Simulation summary

| crystal | space group | theory | total energy with respect to the I41/amd structure [meV atom⁻¹] |
|---|---|---|---|
| yttrium orthovanadate | P4/nbm, No. 125 | PET-OMat-S (machine-learned potential) | 87.65 |